rev-vdW-DF2 predicts that SiH3SiH adsorbed on Si-terminated t-WSi2(112) has a minimum Si-Si bond length between adsorbate and surface of 2.28 angstrom, a shortest Si–W bond length between adsorbate and surface of 2.63 angstrom, a r_max(Si–H), adsorbate-internal bonds of 1.50 angstrom and an intra-adsorbate Si–Si bond length of 2.34 angstrom.
rev-vdW-DF2 gives surface-bound SiN(CH3)2 on silicon-terminated C54-TiSi2(111) a minimum Si-Si bond length between adsorbate and surface of 2.39 angstrom, a shortest Si–Ti bond length between adsorbate and surface of 2.60 angstrom, a r_max(C–N), adsorbate-internal bonds of 1.46 angstrom and a r(N–Si) within the adsorbate of 1.72 angstrom.
rev-vdW-DF2 gives Si2 on the Si-terminated (111) surface of NiSi2 (remark: an adsorbate's atoms are at most weakly bonded to each other; some starts fell apart, so it may be short-lived) a minimum Si-Si bond length between adsorbate and surface of 2.28 angstrom, a shortest Si–Ni bond length between adsorbate and surface of 2.46 angstrom and an intra-adsorbate Si–Si bond length of 2.92 angstrom.
rev-vdW-DF2 gives SiH2I adsorbed on Si-terminated ZrSi2(021) (axes c < a < b) a minimum Si-Si bond length between adsorbate and surface of 2.32 angstrom, a shortest Si–Zr bond length between adsorbate and surface of 2.99 angstrom, a shortest H–Zr bond length between adsorbate and surface of 2.15 angstrom, a r_max(Si–H), adsorbate-internal bonds of 1.56 angstrom and a r(Si–I) within the adsorbate of 2.47 angstrom.